gas-phase dissociation SiCl2(SMe) → SiCl(SMe) + Cl by CCSD(T)//ωB97X-D3(BJ) (remark: not checked against measurements) → bond dissociation energy at 0 K 2.76 eV
unimolecular decomposition of CF2BrCF2Br(g) to CF2BrCF2(g) and Br(g), parent molecule: 1,2-dibromotetrafluoroethane by PBE0-D3(BJ)//ωB97X-D3(BJ) (remark: not checked against measurements) → bond dissociation energy at 0 K 2.75 eV
unimolecular decomposition of CF3OH(g) to CF2OH(g) and F(g), parent molecule: trifluoromethanol by B2GP-PLYP-D3(BJ)//ωB97X-D3(BJ) (remark: not checked against measurements) → bond dissociation energy at 0 K 5.34 eV
gas-phase dissociation SiMeCl2 → SiCl2 + CH3 by PBE0-D3(BJ)//ωB97X-D3(BJ) (remark: not checked against measurements) → bond dissociation energy at 0 K 2.17 eV